formula	space group	method	net magnetization [μB per atom]
IPZn₂	I4̄2d	r²SCAN+rVV10	0.00
Be₆Fe₈OsSi₉	Cmmm	DFT (r2SCAN)	0.00